PdNi6 (space group R-3m), (11-20) surface, 3.8 Å film by DFT-LDA (remark: doubtful: it includes the strain energy of another functional's geometry) => surface energy 2.93 J/m2